Simulation summary

With Tersoff (force field), we obtain for Si7C in Amm2, #38 (-1% isotropic strain within the (010) plane) a strain energy of 2.170 meV atom⁻¹ and an avg. in-plane stress (+ = tension) of -2.042 GPa.
Calculations on Sr2ZnAgP2 in P-6m2, #187 with PET-OMat-S (machine-learned potential) yield an enthalpy of formation of -0.69 eV/atom.
With DFT-r2SCAN, we obtain for Ti2MoPt in Fm-3m (remark: without LO-TO splitting) a highest Γ-point phonon frequency of 267 cm-1.
Calculations on Zr6PdIn in Pm-3, #200 with PET-MAD-S 1.6 (machine-learned potential) yield a shear modulus (VRH average) of 43.62 GPa, an E_VRH of 114.2 GPa, an elastic stiffness coefficient c11 of 170.5 GPa, an elastic stiffness coefficient c12 of 63.64 GPa, an elastic stiffness coefficient c44 of 38.08 GPa and a polycrystalline Poisson's ratio ν (Hill average) of 0.308.